| formula | space group | case | functional | remark | result |
|---|---|---|---|---|---|
| monoclinic In3GaSe3S | Pm, no. 6 | - | PBE+D3(BJ) | - | hole mass (harmonic mean over directions) 0.161 m_e; shear modulus (Hill average) 16.30 GPa; Young's modulus (Hill average) 41.10 GPa; highest zone-centre vibration of the computed cell 285.9 cm⁻¹; energy of mixing from In3GaSe4 and In3GaS4 in the Pm structure -0.146 meV/atom |
| orthorhombic MnFeGaBi | Pmn21, no. 31 | (1 0 0) facet, d_slab = 4.1 Å | DFT-PBEsol | - | work function 4.31 eV |
| monoclinic SnGeBi4Se8 | Cm, no. 8 | ultrathin sheet, 1-layer | r2SCAN+D3(BJ) | doubtful: the k-points may have missed a band edge, or a crossing of bands | ionization potential 5.83 eV |
| AlF3 | Pm-3m | neutral F interstitial, 32-atom cell, F-rich | BLYP | doubtful: it includes the strain energy of another functional's geometry | formation energy 1.53 eV |